Compound; Case; Theory; Remark; Result
surface-methylated a-SiO₂ mimicking SiOCH (per nm²: 2.8 Si-CH₃, 1.4 OH) with O-MoO₂Br* grafted by reaction of MoO₂Br₂ at O-H* (byproduct HBr); reaction MoO2Br* + H2 → MoHO2* + HBr, 1.45 nm² supercell; ωB97M-V//r²SCAN+rVV10; "not checked against measurements; one patch of a glass that a learned potential made; the slab may have a lower form"; "activation energy from the adsorbed state 1.58 eV; TS energy relative to separated reactants 1.51 eV; reaction energy with the products still adsorbed, referenced to the separated reactants 0.96 eV; ΔE, separated reactants → separated products 1.30 eV; energy of desorption of the volatile product 0.33 eV"
clean GaN(0001) with N adatoms, strained by +3.0% in its plane; reaction 2 N (adatoms) → N2(g) (desorption of a group V dimer) at two adatoms in neighbouring hollows (bare N and bare N), not counting the cost of moving one adatom there from the 2×2 pattern, 1.11 nm² cell; r²SCAN+rVV10; "not checked against measurements; a spin crossing wasn't calculated; the surface rearranged as it relaxed"; forward activation energy 2.92 eV
amorphous RuO₂ film on Ru(0001) bearing 3.8 OH/nm² (model of the native oxide on Ru); reaction Ru(tmm)(CO)3 → Ru(CO)3* + tmm* (Ru(tmm)(CO)3 = tricarbonyl(trimethylenemethane)ruthenium), 1.57 nm² supercell; optB88-vdW//r²SCAN+rVV10; "r2SCAN+rVV10 missed its lab check on barriers; includes a change of the surface's moments; its electronic state is in doubt; one patch of a glass that a learned potential made; the adsorbed molecule has a nearly broken bond"; activation energy from the adsorbed state 1.62 eV
Si(001)-2×1 with Cl termination; reaction GeCl2(g) + Cl* → GeCl3* (insertion in a surface bond) at a surface Ge atom next to Si, 2.36 nm² supercell; HSE06-D3(BJ)//r²SCAN+rVV10 with a ωB97M-V cluster correction; not checked against measurements; "energy barrier relative to the adsorbed reactants 0.86 eV; E_TS relative to the separated reactants 0.44 eV; reverse activation energy 1.08 eV; overall energy barrier (largest rise from any state to a subsequent one) 0.86 eV"
amorphous HfO₂ surface with an OH density of 6.7 nm⁻²; reaction O-H* + Ru(PhEt)(Et-chd) → O-Ru(Et-chd)(PhEt·H)* (Ru(PhEt)(Et-chd) = (1-ethyl-1,4-cyclohexadiene)(ethylbenzene)ruthenium), 1.19 nm² supercell; ωB97M-V//r²SCAN+rVV10; "r2SCAN+rVV10 missed its lab check on barriers; a lower path may exist; crowded by its periodic images; one patch of a glass that a learned potential made"; "activation energy from the adsorbed state 2.39 eV; TS energy relative to separated reactants 0.85 eV"
bare anatase TiO₂(101); ligand transfer O* + Hacac → O-H* + acac*, which hands acac to a top Ti atom (originally bonded to 5 O), 1.55 nm² surface cell; r²SCAN+rVV10; "not checked against measurements; a lower path may exist"; "activation barrier relative to the adsorbed state 0.40 eV; TS energy relative to separated reactants -0.93 eV; reverse activation energy 0.60 eV; overall barrier (largest rise from any state to a later one) 0.40 eV"
β-Si₃N₄(0001) surface with 6.0 NH₂/nm² and 6.0 NH/nm²; reaction N-H* + RuCp2 → N-Ru(C5H5)* + CpH (first ligand exchange), 1.50 nm² surface cell; r²SCAN+rVV10; this method missed its lab check on barriers; "activation barrier relative to the adsorbed state 2.60 eV; transition state energy with respect to the isolated reactants 2.02 eV; reverse barrier from the adsorbed products 0.60 eV; overall kinetic barrier for reaction and desorption (largest cumulative climb between any state and a later one) 3.30 eV"
chlorine-passivated silicon (110) surface; reaction GeCl2(g) + Cl* → GeCl3* (insertion in a surface bond) at a surface Si atom, 1.25 nm² surface cell; r²SCAN+rVV10; "not checked against measurements; includes the strain of a crowded layer"; "activation barrier relative to the adsorbed state 1.92 eV; transition state energy with respect to the isolated reactants 1.51 eV; reverse activation energy 1.31 eV; overall energy barrier (largest rise from any state to a later one) 1.92 eV"